{"compound": "elementary step *Zn(acac) → *Zn + *acac over Ru(0001)", "system": "acac: acetylacetonate", "method": "harmonic transition-state theory on optB88-vdW//rev-vdW-DF2", "remark": "the same calculation in rev-vdW-DF2 missed its lab check on barriers; the saddle has no imaginary mode on a rigid slab", "decadic logarithm of the forward rate coefficient in s⁻¹ at 200 °C": 12.0, "decadic logarithm of the forward rate coefficient in s⁻¹ at 300 °C": 12.1, "decadic logarithm of the forward rate coefficient in s⁻¹ at 400 °C": 12.2, "log10 of the backward rate constant in site⁻¹ s⁻¹ at 300 °C and unit coverages": 9.5}